[MS-B86bl] NiSiS (space group Pca21), on the lattice of PtSiS: mh* (harmonic average over directions) = 0.410 m0
[rev-vdW-DF2] Sc2S2Se (space group R-3m): mh* (harmonic average over directions) = 0.379 m0, modulus of rigidity (Hill average) = 21.67 GPa, VRH-averaged elastic modulus E = 54.50 GPa, elastic modulus C11 = 111.6 GPa, elastic modulus C12 = 29.22 GPa
[SCAN] VYO4 (space group I41/amd), ε_biax = -2% in the (100) plane: mh* (harmonic average over directions) = 4.221 m0
[r2SCAN meta-GGA] VCa2O4 (space group I-42d), ferromagnetic: mh* (harmonic average over directions) = 2.576 m0, maximum local spin moment = 0.901 μB, median optical transition energy = 7.608 eV